First-principles data

Crystal	Space group	Case	Theory	Remark	Result
La₂IrIn₈	No. 65	substitutional Hf impurity at the La site, on 1 of 6 sublattice sites	optB88-vdW	-	density of states within about 0.4 eV of the Fermi level 0.407 states/eV per atom
Sr2TaNb4O9	P4/mmm	N substituting for O (next to 2 Ta), 1 in 18	hybrid DFT (HSE06)	doubtful: it includes the strain energy of another functional's geometry	substitution energy 2.28 eV
Hf₂Ta₃Si₄	No. 14	-	HISS	-	density of states within about 0.4 eV of the Fermi level 0.262 states/eV per atom
RhPd	P-3m1	-	DFT-PBEsol	-	volume 14.1 Å³ per atom
Ti₅B₆	No. 65	substitutional Hf impurity at the Ti site (site 3 of 3), on 1 of 20 sublattice sites	hybrid DFT (HSE06)	-	density of states within about 0.4 eV of the Fermi level 0.303 states/eV per atom
Y₄AlS₃	No. 65	substitutional O impurity at the S site (site 2 of 2), on 1 of 12 sublattice sites	DFT-PBEsol	-	density of states within about 0.4 eV of the Fermi level 0.393 states/eV per atom
NbSn₂PtS₈	No. 10	-	r2SCAN+D3(BJ)	-	density of states within about 0.4 eV of the Fermi level 0.274 states/eV per atom
B2 PdAl	Pm-3m	Ge substituting for Pd, 1 in 16	DFT (r2SCAN)	doubtful	substitution energy 2.57 eV
Sr2MgGa7	P-4m2	-	hybrid DFT (HSE06)	-	density of states within about 0.4 eV of the Fermi level 0.214 states/eV per atom
GaAlN₂	No. 129	neutral antisite Al on the Ga sublattice, supercell size: 32 atoms, reference: pure elements	DFT (r2SCAN)	-	formation energy -2.54 eV
YSc4InN6	Pm	Pb substituting for Sc (site 2 of 4), 1 in 16	AM05	doubtful: it includes the strain energy of another functional's geometry	substitution energy 6.59 eV
SrMg₂Ag₂Sn₂	No. 166	-	optB88-vdW	-	density of states within about 0.4 eV of the Fermi level 0.247 states/eV per atom
SrPtCuAl₅(010) surface	No. 44	18.2 Å thick film	DFT-PBEsol	-	density of states within about 0.2 eV of the Fermi level 0.310 states/eV per atom
Ag₃PSe₄(100) surface	No. 31	15.7 Å thick film	SCAN	-	ionization energy 5.53 eV
Zn₇S₄Se₃	No. 146	substitutional P impurity at the Se site, on 1 of 6 sublattice sites	hybrid DFT (HSE06)	-	theoretical widest gap near the Fermi level 2.618 eV; theoretical gap between filled and empty levels 0.000 eV
MgIr₈	-	thin (110)-oriented layer, ~12 Å thick ({100} of the parent cubic lattice)	DFT (r2SCAN)	-	density of states within about 0.2 eV of the Fermi level 1.058 states/eV per atom
Ba3Sr3Mg2	Immm	(010) surface, 8.9 Å film	hybrid DFT (HSE06)	-	density of states within about 0.2 eV of the Fermi level 1.103 states/eV per atom
Ba2PbSc4O9	R-3m	-	DFT (LDA)	-	hole mass (harmonic mean over directions) 1.293 m_e
PtV2S6	-	sheet	vdW-DF2	-	work function 5.84 eV
BaSrAgSbO₆	No. 82	-	MACE-MPA-0 (machine-learned potential)	doubtful: the cell and its end members may not have kept one structure	energy of mixing from Ba2AgSbO6 and Sr2AgSbO6 in the I4/m structure 5.866 meV/atom
HfZr2Cr2N5	C2/m	(001) surface, 9.8 Å film	DFT-PBEsol	-	magnetic moment 0.50 μB per atom
ScHfCu	No. 107	-	DFT (r2SCAN)	-	volume 19.0 Å³ per atom
Na₃LiCa₄Tl₄Sn₄	No. 215	-	DFT (r2SCAN)	-	volume 27.2 Å³ per atom
Mo3MnGa2C2	P3m1	(11-20) surface, 6.0 Å film	DFT-PBEsol	-	surface energy 2.57 J/m²